Simulation summary

When Bi-for-Ta substitution in amorphous Ta50N32O18 (unweighted average over sites) is calculated with PBEsol on r2SCAN geometries (remark: not checked against measurements; a learned potential made the glass; some hops end in hardly any well; only 2 sites gave a value; sites were chosen for an easy hop of the host's atom), the Em into a neighbouring V_Ta is 0.93 eV.

We ran PBEsol on r2SCAN geometries on B-for-Ta substitution in amorphous Ta50N32O18 (unweighted average over sites) (remark: not checked against measurements; a learned potential made the glass; only 2 sites gave a value; sites were chosen for an easy hop of the host's atom) and found that its Em into a neighbouring V_Ta is 1.33 eV.

We ran PBEsol on r2SCAN geometries on Be-for-Ta substitution in amorphous Ni50Ta50 (unweighted average over sites) (remark: not checked against measurements; a learned potential made the glass; only 2 sites gave a value; sites were chosen for an easy hop of the host's atom) and found that its Em into a neighbouring V_Ta is 0.38 eV.

We ran RPBE on r2SCAN geometries on Ge-for-Ta substitution in amorphous Ta50Si20N30 (unweighted average over sites) (remark: not checked against measurements; a learned potential made the glass; only 2 sites gave a value; sites were chosen for an easy hop of the host's atom) and found that its Em into a neighbouring V_Ta is 0.75 eV.

When Au-for-Ta substitution in amorphous Ta39Al14N47 (unweighted average over sites) is calculated with RPBE on r2SCAN geometries (remark: not checked against measurements; a learned potential made the glass; some hops don't start from their lowest state; sites were chosen for an easy hop of the host's atom), the Em into a neighbouring V_Ta is 0.63 eV.